- Gd2W2O9 (Cmcm, #63): r2SCAN shifted to the HSE06 gap refractive index at 589 nm (along a) 2.38, refractive index at 589 nm (along b) 2.29, refractive index at 589 nm (along c) 2.34